At the PET-OMat-S (machine-learned potential) level, Cu2EuNi (R3m, rhombohedral) shows an E_f of -0.1 eV atom⁻¹. At the B3LYP level, AgGaP2Se6 (P-31c, trigonal) shows a calculated min. direct gap of 1.834 eV. In experiments on AgGaP2Se6 (α, orthorhombic, Pbca), the band gap is 2.6 eV.